Simulation summary

(110) α-Cr surface, 8.0 Å slab; GGA-PBEsol (remark: doubtful); mean distance to the nearest neighbour: 2.385 Å; distance between the film's outermost nuclei: 5.860 Å; shortest distance between two atoms: 2.385 Å
(100) matlockite-type SrFBr surface, 8.4 Å slab; GGA-PBEsol; mean distance to the nearest neighbour: 2.630 Å; distance between the film's outermost nuclei: 6.558 Å; shortest distance between two atoms: 2.373 Å
GaAlN2 (R-3m), (11-20) surface, 7.3 Å film; GGA-PBEsol; mean distance to the nearest neighbour: 1.985 Å; distance between the film's outermost nuclei: 5.843 Å; shortest distance between two atoms: 1.921 Å
(010) ordered Hf0.5Ti0.5Si surface (P21/m), 3.7 Å slab; GGA-PBEsol; mean distance to the nearest neighbour: 2.523 Å; distance between the film's outermost nuclei: 2.124 Å; shortest distance between two atoms: 2.398 Å
(111) L12 Fe3Ni surface, 4.0 Å slab; GGA-PBEsol; mean distance to the nearest neighbour: 2.464 Å; distance between the film's outermost nuclei: 2.103 Å; shortest distance between two atoms: 2.464 Å
(001) Ta2VSi6 surface (C222), 19.6 Å slab; GGA-PBE; mean distance to the nearest neighbour: 2.543 Å; distance between the film's outermost nuclei: 17.49 Å; shortest distance between two atoms: 2.507 Å
(010) ordered NiGe0.5Si0.5 surface (Pmc21), 11.5 Å slab; GGA-PBE; mean distance to the nearest neighbour: 2.307 Å; distance between the film's outermost nuclei: 10.10 Å; shortest distance between two atoms: 2.231 Å
(11-20) trigonal BaSi2 surface, 6.1 Å slab; GGA-PBE; mean distance to the nearest neighbour: 2.781 Å; distance between the film's outermost nuclei: 4.835 Å; shortest distance between two atoms: 2.394 Å
(100) ordered PbS0.8Se0.2 surface (I4/mmm), 8.3 Å slab; LDA; mean distance to the nearest neighbour: 2.726 Å; distance between the film's outermost nuclei: 6.955 Å; shortest distance between two atoms: 2.703 Å
(010) cotunnite-type PbF2 surface, 7.7 Å slab; GGA-PBEsol; mean distance to the nearest neighbour: 2.325 Å; distance between the film's outermost nuclei: 6.186 Å; shortest distance between two atoms: 2.266 Å
YGaPb (P-62m), (10-10) surface, 19.9 Å film; GGA-PBEsol; mean distance to the nearest neighbour: 2.846 Å; distance between the film's outermost nuclei: 17.84 Å; shortest distance between two atoms: 2.769 Å
beta-brass (CuZn) (Pm-3m), (110) surface, 6.2 Å film; GGA-PBEsol; mean distance to the nearest neighbour: 2.496 Å; distance between the film's outermost nuclei: 4.305 Å; shortest distance between two atoms: 2.476 Å